First-principles data

| Formula | Space group | Method | Remark | Result |
|---|---|---|---|---|
| K2RuSn4 | I4/mcm | r2SCAN | the magnetic order is undecided | max. atomic moment 0.22 μB; μ_0M_s 0.02 T; absolute spin polarisation at the Fermi level 60 %; energy gain of the FM state over the most stable alternative spin configuration 0.2 meV per magnetic atom |
| Cu2SiO4 | I41/amd | r2SCAN+U | - | max. atomic moment 0.71 μB; μ_0M_s 0.00 T; energy gain of the FM state over the most stable alternative spin configuration -7 meV per magnetic atom |